(benzene)(1,3-cyclohexadiene)ruthenium adsorbed on bare W(110), coverage 0.88 per nm², intact by rev-vdW-DF2 (remark: the same calculation in r2SCAN+rVV10 missed its lab check; partly dissociated, with a bond stretched by over 18%) → E_ads (negative for stable adsorption) -5.23 eV
gaseous IrH(CO)3, name: tricarbonylhydridoiridium by binary-encounter-Bethe (BEB) theory on G0W0 levels//ωB97X-D3(BJ) (remark: not checked against measurements) → maximum total ionisation cross section by electron impact 16.0 Å², incident electron energy at maximum ionization cross section 83 eV
polar orthorhombic hafnia in #29, F_O-Sc_Hf associate, charge -1, spin 1/2, on the O site with 3 Hf at a mean 2.10 Å, about C1 symmetry, nucleus: O with 4 Hf at 2.11 to 2.25 Å, 2.25 Å from the atom with the most spin by PBEsol on HSE06 geometries (remark: this charge is never the stable one; the electron may be partly the host's own) → Fermi contact hyperfine coupling a_iso of ¹⁷O -8.71 MHz, electron–nuclear dipolar coupling constant T for ¹⁷O (A∥ = A_iso + 2T) -5.99 MHz, e²qQ/h for ¹⁷O 1.04 MHz, site spin magnetisation (Voronoi-cell integration) 0.083 electrons
W(001)/orthorhombic Hf0.5Zr0.5O2/W(001) stack with 6.0 extra O atoms per nm², Zr atom (bonded to 6 O at 2.07 to 2.19 Å and 1 F at 2.10 Å; bonded to the added F; 2.9 Å into the orthorhombic Hf0.5Zr0.5O2 from the electrode's outer plane that the polarization points towards) at interstitial F (2.5 Å into the orthorhombic Hf0.5Zr0.5O2 from the electrode's outer plane that the polarization points towards) in a stack by r²SCAN ΔSCF (remark: atoms' shifts narrowly missed their lab check; one small model of the interface; the stack has a lower, rebuilt form; includes a wider rearrangement of the stack; without the defect, a final state screened by an electron from the metal, up to 1 eV under the poorly screened one; a final state screened by an electron from the metal, up to 1 eV under the poorly screened one) → ΔEB(Zr 3d) relative to the same atom in the defect-free system -0.02 eV
clean MgO(100) after replacing O with 2 F at 11.4 nm⁻², recoil ejection of MgF4 from the surface, kick along the outward normal to the group MgF4 as a whole with ligands that it shared with its neighbours, which has 1 Mg-F and 7 F-Mg bonds to the surface and whose Mg lies 0.45 Å below the highest atom, 1.41 nm² cell at 0 K, one trajectory after a recoil of 23.88 eV by r²SCAN molecular dynamics (remark: the fragment may still share charge with the slab where its flight was stopped) → maximum atomic displacement in the slab as the MgF4 clears the surface 1.08 Å
zinc-blende gallium(III) phosphide, N_P-H_i associate, charge -1, C2v symmetry, local vibrational mode: the 3rd highest of 6, a bend or wag of H across its bonds to Ga and Ga by PBEsol at r²SCAN's lattice (remark: the cell may be too small) → harmonic vibrational frequency (64-site supercell, single k-point) 747 cm⁻¹
H3O⁺-promoted hydrolysis of the Si–F bond of Si(OH)3-F in aqueous acid, 1 further explicit water, etchant at 1 mol/L, associative path by r²SCAN-D4/SMD//B3LYP-D4 (remark: this method missed its lab check; the change with temperature is unreliable; with so few waters the barrier may be far off) → log10(k_Eyring/s⁻¹) per bond at 80 °C with 1 mol/L etchant -5.2, log10(k_Eyring/s⁻¹) per bond at 160 °C with 1 mol/L etchant -3.2
orthorhombic Hf0.5Zr0.5O2(100) on amorphous SiO2, O atom (bonded to 1 Si at 1.65 Å, 1 Hf at 2.08 Å and 1 Zr at 2.31 Å; 3.2 Å from the defect's centre; 0.9 Å into the orthorhombic Hf0.5Zr0.5O2 from the interface) at an O vacancy (charge +2; 1.9 Å into the amorphous SiO2 from the interface) in a stack by r²SCAN ΔSCF on HSE06 geometries (remark: atoms' shifts narrowly missed their lab check; one small model of the interface; the alloy is an ordered stand-in; includes a wider rearrangement of the stack; atoms move off their sites; the defect has rebonded away from its first site) → O 1s CLS referenced to the mean line inside the orthorhombic Hf0.5Zr0.5O2 without the defect 1.52 eV
4H-silicon carbide, Mo_Si, 4H polytype, charge -1, spin 3/2, on the quasi-cubic site of Si, about Cs symmetry, nucleus: Si with 4 C at 1.85 to 1.91 Å, 3.06 Å from the atom with the most spin, mean of 3 alike by DD-PBE0 on HSE06 geometries → site spin magnetisation (Voronoi-cell integration) 0.020 electrons
gas-phase abstraction Ru(cod)(CO)3 + O → Ru(cyclo[CH2CH2CHCHCH2CHCHCH])(CO)3 + OH, cod: 1,5-cyclooctadiene by transition-state theory with Eckart tunneling on PW6B95-D3(BJ)//ωB97X-D3(BJ) (remark: not checked against measurements; in ωB97M-V at 300 °C it's limited by collisions, so only an upper bound; overstated, as the saddle lies below the reactants; the pair may be trapped as a complex) → log10(k∞/cm³ molecule⁻¹ s⁻¹) at 100 °C -9.2, log10(k∞/cm³ molecule⁻¹ s⁻¹) at 200 °C -9.2, log10(k∞/cm³ molecule⁻¹ s⁻¹) at 300 °C -9.2, log10(k∞/cm³ molecule⁻¹ s⁻¹) at 400 °C -9.1
monolayer MoTe2 with an adsorbed Re_5 cluster, lowest flat-lying form by r²SCAN+rVV10 (remark: the flat form isn't level) → minimum intra-cluster Re-Re bond length 2.27 Å, shortest bond length to surface Te 2.58 Å, net Bader charge of the cluster 0.46 e, cluster net spin magnetic moment from Hirshfeld analysis 2.2 μ_B, E_adh (vs. isolated cluster at its as-adsorbed geometry, positive if bound) 4.72 eV
a shorted capacitor of tetragonal (P4mm) PbZr0.5Ti0.5O3 (001) between Cr(001) electrodes, 17 cation planes thick, ending in (Zr,Ti)O2, ordered alloy, bcc Cr strained to fit the film, abrupt single-domain model, planes counted from the interface that the polarization points away from by r²SCAN+rVV10 (remark: not checked against measurements) → out-of-plane polar shift between the cation and anion sublattices at cation layer 7 0.34 Å, out-of-plane polar shift between the cation and anion sublattices at cation layer 8 0.45 Å, out-of-plane polar shift between the cation and anion sublattices at cation layer 9 0.34 Å, out-of-plane polar shift between the cation and anion sublattices at cation layer 10 0.45 Å, out-of-plane polar shift between the cation and anion sublattices at cation layer 11 0.34 Å, out-of-plane polar shift between the cation and anion sublattices at cation layer 12 0.46 Å
(0001)-oriented α-Al2O3 with its surface hydroxylated to 15.3 bridging OH per nm², Ga atom (bonded to 3 N, and to O of the surface) of intact adsorbed Ga(NMe2)3, coverage 0.73 per nm² by r²SCAN ΔSCF on r²SCAN+rVV10 geometries (remark: its lab check passed, but had no case like this; its calibration, in a metal, may not carry over) → Ga 2p3/2 binding energy (referenced to the vacuum level of the adsorbate-free surface, calibrated to one measured line) 1121.57 eV
RhSi (rhodium silicide) in #62, freestanding 0.46-nm-thick (010)-oriented thin film, 3 atomic layers by r2SCAN (remark: this method missed its lab check on elements' work functions; magnetic here, unlike the bulk, perhaps spuriously) → work function Φ 4.83 eV
In-Ga-Zn oxide (amorphous, 3:1:2 metal atomic ratio), Zn atom (bonded to 4 O; 3.55 Å from the defect) at an O vacancy holding two H (charge 0; as two H on metals; the missing O was bonded to 4 In; nearest metals In at 2.1 Å, In at 2.2 Å, In at 2.5 Å, In at 2.5 Å and Ga at 3.6 Å) by LAK on r²SCAN geometries (remark: such values missed their lab check; a learned potential made the glass) → nuclear quadrupole coupling constant C_Q of ⁶⁷Zn -11.8 MHz
rhombohedral bismuth(III) selenide, Cl_Se, on the 6c site with 3 Bi neighbours at a mean 2.85 Å by DD-RSH-CAM → d_min(Cl–Bi), q = +1 2.92 Å, magnitude of the Cl displacement from its lattice site for defect charge +1 0.16 Å
cubic STO in #221, As_O by G0W0 from r²SCAN + r²SCAN relaxation energies (remark: an unsure finite-size correction; a charge may not be stable; the host's gap is unsure; not converged with the cell's size; not checked against measurements) → E(7+/6+) - E_VBM 0.96 eV
hexagonal boron nitride, Be_B, at the measured lattice, charge 0, spin 1/2, about C2v symmetry by PBEsol on HSE06 geometries → integrated spin density summed over all B sites -0.01 electrons, integrated spin density summed over all Be sites 0.00 electrons, integrated spin density summed over all N sites 1.01 electrons
the reaction (CH3)2NNH2* → N(CH3)2* + NH2* on Ru(0001) precovered with 0.6 cymene per nm², 1.59 nm² cell, cymene: p-cymene by optB88-vdW//rev-vdW-DF2 (remark: the same calculation in rev-vdW-DF2 missed its lab check on clean surfaces' barriers; any barrier to entering the layer is left out) → transition-state level on the energy profile, with the gas-phase reactant as zero -1.28 eV
alpha-quartz silicon dioxide, Ge_Si-Na_i associate, net spin 0 μB at charge +1 and 1 μB at charge 0, in a metastable form at charge +1 by DD-r²SCAN + one-dimensional multiphonon theory with HSE06 coupling (remark: one charge is never the lowest (negative U); one vibration describes it poorly; from an extrapolated curve; near or past the s-wave limit, so it only shows fast capture; such values missed their lab check badly, and real capture can be far faster) → electron trapping cross-section at 300 K, direct multiphonon mechanism, trap charge +1 before capture 1.1e-11 cm²
Cu(111) (clean surface), O atom (bonded to H and C; donating an H bond to O) of intact adsorbed 2,2,6,6-tetramethyl-3,5-heptanedione (enol), coverage 0.67 per nm² by PBEsol ΔSCF on r²SCAN+rVV10 geometries (remark: not checked against measurements) → core-level O 1s binding-energy shift (relative to O bonded to H and C in gaseous Hthd, after adding the adsorbate-free surface's work function) -0.60 eV
SiO2-covered Si(001), Si atom (bonded to 1 P at 2.29 Å and 3 Si at 2.33 to 2.36 Å; bonded to the added P; 2.5 Å into the Si from the interface) at a Si dangling bond (backed by two Si and one O) with P in place of the Si (charge 0; 1.1 Å into the Si from the interface) in a stack by r²SCAN ΔSCF on HSE06 geometries (remark: atoms' shifts narrowly missed their lab check; one small model of the interface; the frozen core made Si's shifts 12% too large in test molecules) → ΔEB(Si 2p) referenced to the mean EB inside the Si without the defect -0.02 eV
amorphous Ga-Zn oxide (Ga:Zn = 5:1), Zn atom (bonded to 4 O; 3.49 Å from the defect) at an O vacancy holding one H (charge +1; as H on metal; the missing O was bonded to 2 Ga and 1 Zn; nearest metals Ga at 1.7 Å, Zn at 2.0 Å, Ga at 2.5 Å, Ga at 2.8 Å and Ga at 3.2 Å) by LAK on r²SCAN geometries (remark: such values missed their lab check; a learned potential made the glass) → nuclear quadrupole coupling constant C_Q of ⁶⁷Zn 44.3 MHz
amorphous InGaZnO4 of low density (4.75 g/cm³), In atom (bonded to 5 O; 3.77 Å from the defect) at interstitial H (charge -1; as a hydroxyl; nearest metals Zn at 2.6 Å, Zn at 2.7 Å, In at 3.0 Å, Ga at 3.5 Å and In at 3.8 Å) by HSE06 on r²SCAN geometries (remark: such values missed their lab check, which had only other elements; a learned potential made the glass; the structure isn't a minimum in HSE06; metals trap two of the electrons, and in HSE06 such forms are almost never as stable as charge +1; includes a lasting rearrangement of the glass) → ¹¹⁵In NQCC (C_Q) 271 MHz
product complex of the gas-phase protolysis Ru(CH3)Cp(CO)2 + N2H4 → Ru(NH2NH)(CH3)(CO)2 + CpH, singlet by PW6B95-D3(BJ)//ωB97X-D3(BJ) (remark: not checked against measurements) → ΔH(298 K) relative to separated reactants 71.2 kJ mol⁻¹
In-Ga-Zn oxide (amorphous, 2:3:1 metal atomic ratio), O atom (bonded to 1 In, 2 Ga and 1 Zn at 1.84 to 2.29 Å), defect-free, quenched sample 8 by r2SCAN (remark: such values missed their lab check; a learned potential made the glass) → oxygen-17 quadrupolar coupling C_Q 3.33 MHz, electric-field-gradient (EFG) asymmetry η 0.51
zinc-blende gallium(III) arsenide in #216, Zn_Ga-V_As associate, in its lowest form at each charge by r2SCAN → Ω_rel at q = 0 -10.4 Å³, minimum dE_f/dε over defect orientations for biaxial tensile strain in the (001) plane, charge state 0 27 meV/%, largest (most positive or least negative) strain derivative of the formation energy among defect orientations, (001) biaxial tension, q = 0 107 meV/%, lowest slope of formation energy vs. tensile strain among defect orientations, uniaxial stress along [110], charge 0 4 meV/%, strain sensitivity of the defect formation energy under [110] uniaxial tensile stress, signed maximum over orientations (q = 0) 101 meV/%
m-zirconium dioxide, Au_Zr, charge -2, spin 1/2, about C1 symmetry, nucleus: O with 3 Zr at 2.15 to 2.22 Å and 1 Au at 2.22 Å, 2.22 Å from the atom with the most spin by PBEsol on HSE06 geometries → Fermi contact hyperfine coupling a_iso of ¹⁷O -64.2 MHz, electron–nuclear dipolar coupling constant T for ¹⁷O (A∥ = A_iso + 2T) -20.0 MHz, e²qQ/h for ¹⁷O -2.96 MHz, site spin magnetisation (Voronoi-cell integration) 0.129 electrons
beta-gallium(III) oxide, Mg_Ga-Sn_Ga associate, charge +1, spin 1/2, on the Ga site with 6 O at a mean 2.00 Å and the Ga site with 6 O at a mean 2.00 Å, about C1 symmetry, nucleus: Sn with 6 O at 1.99 to 2.11 Å, part of the defect, 4.82 Å from the atom with the most spin by DD-PBE0 on HSE06 geometries (remark: the isotropic part lacks core polarization) → Fermi contact term of the ¹¹⁹Sn hyperfine interaction 1.30 MHz, axial component b of the tin-119 hyperfine tensor (A∥ = A_iso + 2b) -0.21 MHz
borosilicate glass with a 4:15 molar ratio of boron to silicon (model composition Si30B8O72), one NH3 molecule by transition-state theory on r²SCAN+rVV10 (remark: not checked against measurements; the glass is a bond-switching model; uncertain by an order of magnitude or more; a real film may be far more permeable; in some cells a lower path may be missing) → dilute-gas permeability at 200 °C (log10 of the value in mol/(m s Pa), median of 5 cells) -22.6, dilute-gas permeability at 400 °C (log10 of the value in mol/(m s Pa), median of 5 cells) -20.5, dilute-gas permeability at 900 °C (log10 of the value in mol/(m s Pa), median of 5 cells) -18.2
inward diffusion of S at the Al-terminated γ-TiAl(110) surface, indices of the four-atom cell, 1.5 S atoms/nm², from its most stable site on the surface to that up to 2.15 Å deep by RPBE on rescaled rev-vdW-DF2 geometries (remark: not checked against measurements; the saddle leads to a state with a displaced host atom) → overall energy barrier without zero-point correction 3.05 eV
rock salt AlN with Li on 4.17% of the cation sites and P on 4.17% of the cation sites, stress-free, one quasi-random Al44Li2P2N48 cell by LDA (remark: the same calculation in r2SCAN+rVV10 missed its lab check) → ΔE vs. wurtzite (B4) 212.7 meV per formula unit